Formula	Space group	System	Theory	Largest displacement magnitude among host-lattice atoms [Å]
PdAl6Ge2	P31m, #157	neutral H interstitial defect, supercell of 27 atoms	DFT (PBEsol)	0.674